| Compound | Space group | Method | Result |
|---|---|---|---|
| Y3Sc4N7 | Cm | PET-OMAD-S (machine-learned potential) | isotropic shear modulus μ (Hill approximation) 135.7 GPa; Young's modulus (Voigt–Reuss–Hill average) 324.4 GPa; energy per atom referenced to the C2/m-ordered phase with 48% unlike pairs 2.852 meV/atom; ν (Hill average) 0.195; vL (polycrystal) 8.332 km s⁻¹; transverse sound velocity vt of the polycrystalline aggregate 5.128 km s⁻¹ |
| gamma-TiCu | P4/nmm | optB88-vdW | electronic density of states near the Fermi level (within about 0.2 eV) 0.599 states/eV per atom; avg. Fermi velocity vF 3.997 10⁵ m/s |